DFT results

Q: What does DFT (LDA) give for MoOBrCl3 [P1] (remark: doubtful: it includes the strain energy of another functional's geometry)?
A: The ΔH_mix relative to MoOBr4 (I4) and MoOCl4 (I4) is 2.599 meV per atom.